- α-cristobalite SiO2(101) with 4.9 single silanols per nm², C atom (in C5H7NiO2; bonded to 3 H and C; one of 2 alike) of the adsorbed product of the step O-H* + Ni(acac)2 → O-Ni(acac)* + Hacac, coverage 0.61 per nm²: r2SCAN+rVV10 (remark: the product may have lower forms) C–H bond length 1.09 angstrom, r(C-C) 1.50 angstrom, z − z(top heavy atom of the adsorbate-free surface) 1.9 angstrom